{"formula": "B10Ir2Zr7", "sg": "Cmmm", "xc": "DFT (r2SCAN)", "ΔE_f [eV atom⁻¹]": -1.00}
{"formula": "Ba4Ir3O18Sr2Ta3", "sg": "P-3m1", "xc": "DFT (r2SCAN)", "compression modulus [GPa]": 191}
{"formula": "BrCuHO", "sg": "Pbca", "xc": "r2SCAN+rVV10", "ΔE_f [eV atom⁻¹]": -0.75}
{"formula": "MoFe3Au3ZnSn", "sg": "P4mm", "xc": "DFT (r2SCAN)", "remark": "the magnetic order is undecided", "maximum local magnetic moment [Bohr magnetons]": 3.16, "magnetization [T]": 0.55, "modulus of the electron spin polarization P(E_F) [%]": 6, "magnetic energy difference ΔE = E_other − E_FM (lowest-energy other order) [meV per magnetic atom]": 0.0}
{"formula": "NTa2", "sg": "P-3m1", "xc": "DFT (r2SCAN)", "rigidity modulus [GPa]": 120, "Young's modulus (Y) [GPa]": 316, "experiment": "NTa2 (P63/mmc): Young's modulus 400 GPa (film, vacuum annealed at 600 C, on sapphire, nanoindentation)"}
{"formula": "N3ScVY", "sg": "P3m1", "xc": "DFT (r2SCAN)", "maximum local magnetic moment [Bohr magnetons]": 1.27, "magnetization [T]": 0.00, "modulus of the electron spin polarization P(E_F) [%]": 0.00, "magnetic energy difference ΔE = E_other − E_FM (lowest-energy other order) [meV per magnetic atom]": -84}
{"formula": "Cd2O3Sr", "sg": "Cmcm", "xc": "DFT (r2SCAN)", "net magnetic moment μ [μB/atom]": 0.00}
{"formula": "orthorhombic CMo2", "xc": "r2SCAN+DMFT at 600 K with a fixed double counting", "percentage of magnetic-ion-derived states at the poorer edge of the DMFT gap E_g, reported as 0 if E_g is zero or set by a wide band [%]": 0.00}
{"formula": "Zn6Fe10S21", "sg": "P1", "xc": "hybrid DFT (HSE06)", "calculated smallest valence-to-conduction band separation at the same k-point [eV]": 2.08}
{"formula": "B4Ru", "sg": "P42/nmc", "case": "(001) face", "xc": "DFT (r2SCAN)", "surface energy σ [J/m^2]": 1.95}
{"formula": "PSbV", "sg": "P2", "xc": "r2SCAN+rVV10", "remark": "the magnetic order is undecided", "net magnetic moment μ [μB/atom]": 0.09}
{"formula": "F5Fe2KO", "sg": "P4/mmm", "case": "(100) face", "xc": "r2SCAN+U", "ionization energy [eV]": 6.99}
{"formula": "AlC3NSi3", "sg": "P3m1", "xc": "DFT (r2SCAN)", "compression modulus [GPa]": 222}
{"formula": "Ni6ZnSn", "sg": "P-6m2", "xc": "DFT (r2SCAN)", "theoretical density [g/cm^3]": 9.38, "energy above the lowest-energy combination of other phases [meV/atom]": 33, "density of states at the Fermi level [per eV per atom]": 0.68}
{"formula": "CaHf2MnSe6", "sg": "P-31m", "xc": "DFT (r2SCAN)", "volume per atom [Å3/atom]": 26.1}
{"formula": "Ba3O12Re2SrTi2", "sg": "Pn-3m", "case": "(221) face", "xc": "DFT (r2SCAN)", "surface energy σ [J/m^2]": 1.53}